DFT results

Crystal & Symmetry & System & Functional & ion-clamped dielectric constant within the independent-particle approximation (IPA) \\
\hline
monoclinic Sr$_{2}$MgP$_{2}$ & P2$_{1}$/c, no. 14 & gap: HSE06, wavelength: 589, thickness: 500 & r2SCAN+rVV10 with independent particles and HSE06's gap & 6.95 \\